Cd3Te2Cl2 (I213), in the unit cell of Hg3Te2Cl2 / PBE0-1/3+SOC / computed smallest direct gap: 3.505 eV
BeZnSe2 (Pmn21) / HSE06 / computed band gap: 3.40 eV
Ga2InB2Sb5 (R3m) / WC (remark: doubtful: it includes the strain energy of another functional's geometry) / formation energy: 0.29 eV/atom
Si7C (Pmm2) / HSE06 / volume: 17.2 Å³/atom